First-principles data

According to DFT-PBEsol, NbP [I41md] (at p = 2 GPa) has a lattice parameter a of 3.310 Å, a unit-cell edge length c of 11.24 Å, a crystallographic density Dx of 6.682 g/cm3, a mean distance to the closest neighbouring atom of 2.510 Å, a smallest first-neighbour distance of phosphorus of 2.510 Å and a maximum distance from P to its first-shell neighbors of 2.516 Å. When NbP (NbAs type, I41md) at ambient pressure is measured, a = 3.33, c = 11.38 Å. When NbP (tetragonal, I41md) at ambient pressure is measured, the density is 6.5 g/cm³ (298 K).

According to DFT-PBEsol, CuAu-I-type PtMn (remark: doubtful: the run may have ended in a false, metastable or unconverged electronic or spin state) has a lattice parameter a of 2.742 Å, a unit-cell edge length c of 3.696 Å, a crystallographic density Dx of 14.94 g/cm3 and a mean distance to the closest neighbouring atom of 2.679 Å. In the lab, it shows a = 2.83, c = 3.665 Å (L1_0, primitive tetragonal cell).